amorphous InGaZnO4 of low density (5.53 g/cm³), Zn atom (bonded to 4 O; to 5 O without the defect; 2.65 Å from the defect) at an O vacancy holding one H (charge +1; as H on metal; the missing O was bonded to 1 Ga and 3 Zn; nearest metals Ga at 1.9 Å, Zn at 2.1 Å, Zn at 2.7 Å, Zn at 3.3 Å and Zn at 3.4 Å)
functional: DFT-r2SCAN
remark: such values missed their lab check; a learned potential made the glass
quadrupole coupling C_Q of ⁶⁷Zn: 39.4 MHz
field-gradient asymmetry η: 0.76